DFT results

Compound  Space group  Theory  Bulk modulus B [GPa]  experiment
ordered ZnS0.4Se0.2Te0.4  C222, orthorhombic  Stillinger-Weber (force field)  82  -
CuCd2ZnO4  P3m1  MACE-MPA-0 (machine-learned potential)  105  -
AgHf2Sb3  P-4m2  PET-OMat-S (machine-learned potential)  87  -
AlVO3  R3c, rhombohedral  PET-OMat-S (machine-learned potential)  210  -
ScAlO3  C2/m  MACE-MPA-0 (machine-learned potential)  160  ScAlO3 (orthorhombic perovskite, Pnma): bulk modulus 232 GPa (298 K)
ordered InTe0.5Se0.5  R3m, rhombohedral  PBE+D3(BJ)  25  -
IrMnCoSi  F-43m  MACE-MPA-0 (machine-learned potential)  227  -
ordered W0.5Mo0.5N  P63/mmc, hexagonal  PET-OMat-S (machine-learned potential)  378  -